DFT results

1. Ga2S2Se (space group I41md), Hg_Ga, site fraction 1/12: DFT (LDA) (remark: doubtful: the moment doesn't fit the electron count, so bands are partly filled on this k-mesh) net spin moment of the cell 0.769 μB, largest spin moment on one atom 0.306 μB
2. YInGeS4 (space group P21), Cl_S (site 1 of 4), site fraction 1/16: BLYP net spin moment of the cell 1 μB, largest spin moment on one atom 0.308 μB
3. As2Se3, Si substituting for As (6-fold site) in a sheet, 6.25% Si: DFT-HSE06 (remark: doubtful) net spin moment of the cell 1 μB
4. MgZn3O4 (space group Pmc21), N substituting for O (site 1 of 4), 12.5% N: DFT-r2SCAN net spin moment of the cell 1 μB
5. Li5HF4 (space group R-3m), Zn substituting for Li (site 2 of 3), 1 in 20: r2SCAN+D3(BJ)-ATM net spin moment of the cell 1 μB, largest spin moment on one atom 0.068 μB
6. Ga3P2As (space group P63mc), V_P[0] (site 1 of 2), supercell size: 36 atoms: DFT-PBEsol (remark: doubtful) net spin moment of the cell 0.250 μB, largest spin moment on one atom 0.022 μB
7. Mg2CdSe3 (space group Cc), As substituting for Se (site 3 of 3), 16.7% As: DFT-PBEsol (remark: doubtful) net spin moment of the cell 0.374 μB, largest spin moment on one atom 0.134 μB
8. zinc-blende ZnS (space group F-43m), Co substituting for Zn, 12.5% Co: vdW-DF-C09 net spin moment of the cell 3 μB, largest spin moment on one atom 2.321 μB